Computed values

With r²SCAN, we obtain for CaO$_6$PbSn$_2$ (P4/mmm, no. 123) a bulk modulus of 171 GPa.
Calculations on LaZn (Pm$\bar{3}$m, no. 221) with GGA-PBEsol yield a bulk modulus of 53 GPa.
Calculations on Ag$_3$Au$_3$Sn$_2$ (Pmm2, no. 25) with MACE-MPA-0 (machine-learned potential) yield a bulk modulus of 76 GPa.
With GGA-PBEsol, we obtain for AlO$_4$ScZn (Imma, no. 74) (keeping the ZnGaAlO$_4$ lattice) a bulk modulus of 233 GPa.
With GGA-PBEsol, we obtain for barium dichloride (Fm$\bar{3}$m, no. 225) (keeping the SrCl$_2$ lattice) a bulk modulus of 59 GPa. Measurements on unstrained BaCl2 (Pnma) find a bulk modulus of 47.2 GPa.
Calculations on Co$_2$CuRu (C2/m, no. 12) with SevenNet-0 (machine-learned potential) (remark: not the ground state) yield a bulk modulus of 180 GPa.
With GGA-PBE, we obtain for fcc cobalt metal a bulk modulus of 205 GPa. Measurements on it find a bulk modulus of 187 GPa (fcc).
Calculations on N$_2$NbTa (Ama2, no. 40) with SevenNet-l3i5 (machine-learned potential) yield a bulk modulus of 335 GPa.